Calculated properties

crystal, symmetry, case, functional, remark, result
KCrO2, P63/mmc, "(11-20) surface, 6.1 Å film", r²SCAN+rVV10, not the ground state, calculated band gap 0.8 eV
ScTaO4, P2/m, "sheet, 1 layer", HISS+SOC, -, share of 589 nm light that the free film absorbs 0.000 %; share of 193 nm light that the free film absorbs 0.988 %
Hf2InB2, Cmmm, "(110) surface, 9.1 Å film", MS0, doubtful: it includes the strain energy of another functional's geometry, surface energy 2.3 J/m2
K2Al2SeSTe2, C2, -, DFT-HSE06, -, bulk modulus 25 GPa
V6TeSe, Pm-3, -, WC, -, volume 14 Å³/atom
TiNb3Co4Cu2, Amm2, -, vdW-DF2, doubtful: it includes the strain energy of another functional's geometry, energy of mixing from Ti2Co2Cu and Nb2Co2Cu in the P4/mbm structure 5.712 meV/atom
La5YAg4, P4/mmm, "(110) surface, 10.6 Å film", DFT-HSE06, -, density of states within about 0.2 eV of the Fermi level 0.908 states/eV per atom
Ca4TeSF4, Cmmm, -, DFT-HSE06, -, calculated band gap 3.3 eV